Computed values

Cu6Zn5Ge (P2/m), neutral vacancy on the Cu sublattice (V(Cu)) (next to 4 Cu, 2 Ge and 6 Zn), 24-atom host supercell by r²SCAN -> mean density of states in a window of roughly ±0.4 eV centred on EF 0.251 states/eV per atom
Sr3MgY3S8 (R-3m), neutral Sr vacancy, 30-atom cell, from the pure elements by r2SCAN+D3(BJ)-ATM (remark: doubtful: it includes the strain energy of another functional's geometry) -> formation energy E_f 2.6 eV
Hg3ZnSe2Te2 (Pm), neutral vacancy on the Hg sublattice (V(Hg)) (site 2 of 3), relative to the pure elements, supercell of 32 atoms by r2SCAN+SOC (remark: doubtful: it includes the strain energy of another functional's geometry) -> formation energy E_f 1.2 eV
PtZn3 (I4/mmm), (100) face, 9.3-Å-thick slab by r2SCAN+SOC -> mean density of states in a window of roughly ±0.2 eV centred on EF 0.275 states/eV per atom
InSiO3 (P-31m), (11-20) face, 4.8-Å-thick slab by HSE -> surface energy σ 0.8 J m⁻²
tetragonal copper cadmium germanium selenide, Na substituting for Ge (Na(Ge)), 1/4 substitution by HSE (remark: doubtful: it includes the strain energy of another functional's geometry) -> substitution energy 2.2 eV
NbRh2Al, (110) film, about 8 Å thick, with Sn for the outermost Al by HSE -> calculated Eg 0.0 eV
ZrTi3V8 (P3m1), Hf substituting for vanadium (Hf(V)) (site 1 of 4), 1/24 substitution by AM05 (remark: doubtful: it includes the strain energy of another functional's geometry) -> substitution energy 0.8 eV